{"compound": "Ba2CdMnO4", "space_group": "P3121", "method": "r2SCAN+U", "bulk modulus B [GPa]": 76}
{"compound": "Cd₃Ga₂Ge₃O₁₂", "space_group": "Ia3̄d", "method": "r²SCAN", "bulk modulus B [GPa]": 156}
{"compound": "Mg14ZnO15", "space_group": "I4/m", "method": "r²SCAN", "bulk modulus B [GPa]": 168}
{"compound": "Hf₃TaCd₂B₆", "space_group": "P3m1", "method": "r²SCAN", "bulk modulus B [GPa]": 169}
{"compound": "Pb11In6SnTe12I6", "space_group": "P2", "method": "r2SCAN+rVV10", "bulk modulus B [GPa]": 29}
{"compound": "LiAlSiTe₄", "space_group": "I4̄", "method": "r2SCAN+rVV10", "bulk modulus B [GPa]": 27}
{"compound": "ThNi", "space_group": "Cmcm", "method": "r²SCAN", "bulk modulus B [GPa]": 82}
{"compound": "FeCoGaGe", "space_group": "F4̄3m", "method": "r²SCAN", "bulk modulus B [GPa]": 149}
{"compound": "Sc4ON3", "space_group": "P4/mmm", "method": "r²SCAN", "bulk modulus B [GPa]": 209}
{"compound": "Y₄Bi₂O", "space_group": "I4/mmm", "method": "r2SCAN+rVV10", "bulk modulus B [GPa]": 75}
{"compound": "Hf3Sn7O20", "space_group": "P2/m", "method": "r²SCAN", "bulk modulus B [GPa]": 212}
{"compound": "CaZn₂N₂", "space_group": "P3̄m1", "method": "r²SCAN", "bulk modulus B [GPa]": 135}
{"compound": "Ba₆CaZr(BO₃)₆", "space_group": "R3̄", "method": "r2SCAN+rVV10", "bulk modulus B [GPa]": 81}
{"compound": "tri-alpha-PbO2-type zinc tantalate", "method": "r²SCAN", "bulk modulus B [GPa]": 182}
{"compound": "Y₂C₂Te", "space_group": "C2/m", "method": "r²SCAN", "bulk modulus B [GPa]": 79}
{"compound": "CsPt₄SiTe₂", "space_group": "P4/mmm", "method": "r²SCAN", "bulk modulus B [GPa]": 61}